Computed values

trigonal RbKBr (space group P-3m1, trigonal) / r2SCAN+rVV10 / density 2.15 g/cm³ / cohesive energy 2.36 eV/atom / states at Fermi level 0.278 per eV per atom
rhombohedral BiGaO$_3$ (space group R3c, rhombohedral) / r2SCAN meta-GGA / net magnetic moment 0.0 μB per atom
rhombohedral Li$_4$BeN$_2$ (space group R-3m, rhombohedral) / DD-r2SCANH / computed band gap 4.0 eV
CsVN2 (space group Fd-3m) / r2SCAN+rVV10, quasi-harmonic to first order / mean linear thermal expansion at 300 K by r2SCAN 1.4 10⁻⁶/K / mean linear thermal expansion from 300 to 1000 K by r2SCAN 2.5 10⁻⁶/K / mean Grüneisen parameter at 300 K by r2SCAN 0.28 / thermal pressure coefficient at 300 K by r2SCAN 0.51 MPa/K
hexagonal KCuTe (space group P6$_3$/mmc, hexagonal) / an optimally tuned hybrid (PBE-based) / tuned share of exact exchange at short range 40.6 % / spread of the Wannier function that it's tuned on 3.11 Å²
rhombohedral Ti$_2$Co$_3$Sn$_2$ (space group R-3m, rhombohedral) / r2SCAN meta-GGA (remark: the magnetic order is undecided) / net magnetic moment 0.2 μB per atom
Fe(OH)F2 (space group I41/amd) / r2SCAN+U / volume 14 Å³ per atom
KSbO3 (space group P-31m) / r2SCAN meta-GGA / density 4.18 g/cm³ / energy above competing phases 129 meV/atom / cohesive energy 4.04 eV/atom
cubic Cs$_3$In$_6$Cl (space group Pm-3m, cubic) / HSE06 hybrid DFT / computed band gap 0.0 eV
orthorhombic Li$_2$Si$_2$O$_5$ (space group Ccc2, orthorhombic) / r2SCAN meta-GGA / formation energy -2.8 eV per atom [experiment: formation enthalpy = -602.5 kcal/mol (298 K, crystalline, from the elements)]
cubic U$_4$PdGa$_{12}$ (space group Im-3m, cubic) / r2SCAN meta-GGA / net magnetic moment 0.0 μB per atom
Li2Mn(O2)3 (space group R-3) / r2SCAN+U / largest atomic moment 2.56 μB / magnetisation 0.00 T / lead of parallel spins over the best other order -27 meV per magnetic atom
triclinic Cs$_3$RhO$_3$ (space group P-1, triclinic) / r2SCAN meta-GGA / volume 24 Å³ per atom
rhombohedral ZrOTe (space group R-3m, rhombohedral) / r2SCAN+rVV10 / shear modulus 30 GPa / Young's modulus 74 GPa
tetragonal BaY$_3$H$_6$ (space group P4mm, tetragonal) / r2SCAN meta-GGA / formation energy -0.7 eV per atom
orthorhombic TlAuCl$_2$ (space group Cmme, orthorhombic) / r2SCAN meta-GGA / net magnetic moment 0.0 μB per atom
RbLiBeF4 (space group P63) / an optimally tuned hybrid with spin-orbit coupling / computed band gap 13.0 eV
trigonal NaMnWBr$_6$ (space group P312, trigonal) / r2SCAN+U (remark: the magnetic order is undecided) / largest atomic moment 4.53 μB / magnetisation 0.09 T / lead of parallel spins over the best other order -60 meV per magnetic atom
tetragonal NaTlF$_2$ (space group P4/mmm, tetragonal) / r2SCAN meta-GGA / density 6.17 g/cm³ / energy above competing phases 140 meV/atom / cohesive energy 3.51 eV/atom
triclinic EuB$_2$OF$_6$ (space group P-1, triclinic) / r2SCAN+rVV10 (remark: the magnetic order is undecided) / largest atomic moment 6.83 μB / magnetisation 0.74 T / lead of parallel spins over the best other order 0.0 meV per magnetic atom
4H-SnS$_2$ / HSE06+D3 / formation energy -0.5 eV per atom [experiment: SnS2 (P-3m1): formation enthalpy = -154 kJ/mol (298 K)]
monoclinic SnBr$_4$ (space group P2$_1$/c, monoclinic) / r2SCAN+rVV10 / computed band gap 2.9 eV
hexagonal ThOBr$_2$ (space group P6$_3$/mmc, hexagonal) / rev-vdW-DF2 / density 6.74 g/cm³ / energy above competing phases -25 meV/atom
tetragonal Co$_2$Ga$_2$Ge (space group P-4c2, tetragonal) / DFT (PBE) / net magnetic moment 0.0 μB per atom